Simulation summary

Task: estimate the r2SCAN+rVV10 result for Hf4C3O(010) surface (space group Cmmm).
Answer: surface energy 2.10 J/m2

Task: estimate the r²SCAN result for the (110) surface of Ba2GdTaO6 (space group I4/m).
Answer: surface energy 1.08 J/m2

Q: What does r2SCAN+rVV10 give for delafossite CuScO2(01-12) surface (space group R-3m)?
A: The surface energy is 1.03 J/m2.

Q: What does r²SCAN give for the (20-21) surface of MgIr2 (space group P63/mmc)?
A: The surface energy is 2.07 J/m2.

Q: What does r²SCAN give for the (0001) surface of CaTl2P2 (space group P63/mmc)?
A: The surface energy is 0.47 J/m2.

Q: What does r²SCAN give for ordered ZnGeAs0.5P1.5(20-1) surface (space group C2)?
A: The surface energy is 0.90 J/m2.

Task: estimate the r²SCAN result for HfTa4Mo5(111) surface (space group P4/mmm).
Answer: surface energy 2.83 J/m2

Q: What does r²SCAN give for ordered Au2Se0.0625S0.9375(110) surface (space group P-43m)?
A: The surface energy is 0.45 J/m2.